DFT results

Calculations on Cd₂Hg₂S₃Se (P3m1, trigonal) with PBE (remark: doubtful) yield a ΔH_f of -0.38 eV per atom.